Computed values

## YAl$_3$O$_6$ (space group C2/c)
r2SCAN results
ε$_{inf}$: 3.26
ionic permittivity: 7.47
optical index n: 1.81
linear birefringence: 0.051
sub-gap reflectivity R: 0.083
electronic polarisability: 10.9 Å³ per formula unit